Calculated properties

At the r²SCAN shifted to the HSE06 gap level, CGd2N6Si4 (space group P2_1/c, monoclinic) shows a photon energy at which the direct absorption coefficient reaches 1 μm⁻¹ of 4.41 eV, a theoretical energy difference ΔE (absorption onset minus band gap) of 0.17 eV, a photon energy at which the direct absorption coefficient reaches 10 μm⁻¹ of 4.77 eV, an α at 589 nm (direct transitions only) of 0.00 per μm and a photovoltaic efficiency limit of a 0.5 μm film from direct optical transitions of 0.0 %.
According to r²SCAN+rVV10 shifted to the HSE06 gap, AgF9O2W2 (space group P2/c, monoclinic) has a photon energy at which the direct absorption coefficient reaches 1 μm⁻¹ of 4.87 eV, a theoretical energy difference ΔE (absorption onset minus band gap) of 0.06 eV, a photon energy at which the direct absorption coefficient reaches 10 μm⁻¹ of 4.93 eV, an α at 589 nm (direct transitions only) of 0.00 per μm and a photovoltaic efficiency limit of a 0.5 μm film from direct optical transitions of 0.0 %.
According to r²SCAN+U shifted to the HSE06 gap, CaCl6KU (space group P-31c, trigonal) has a photon energy at which the direct absorption coefficient reaches 1 μm⁻¹ of 3.33 eV, a theoretical energy difference ΔE (absorption onset minus band gap) of 0.00 eV, a photon energy at which the direct absorption coefficient reaches 10 μm⁻¹ of 3.67 eV, an α at 589 nm (direct transitions only) of 0.00 per μm and a photovoltaic efficiency limit of a 0.5 μm film from direct optical transitions of 1.8 %.
At the r²SCAN+U shifted to the HSE06 gap level, CrF6FeTl (space group Cc, monoclinic) shows a photon energy at which the direct absorption coefficient reaches 1 μm⁻¹ of 4.21 eV, a theoretical energy difference ΔE (absorption onset minus band gap) of 0.88 eV, a photon energy at which the direct absorption coefficient reaches 10 μm⁻¹ of 6.07 eV, an α at 589 nm (direct transitions only) of 0.00 per μm and a photovoltaic efficiency limit of a 0.5 μm film from direct optical transitions of 0.0 %.